r²SCAN run on interstitial N at the Σ7 (321)[-111] symmetric tilt grain boundary in CsCl-type NiAl, one solute atom per 0.92 nm² (remark: not checked against measurements) finished: segregation energy from an interstitial site in bulk NiAl (negative if bound) (most stable site) = -1.15 eV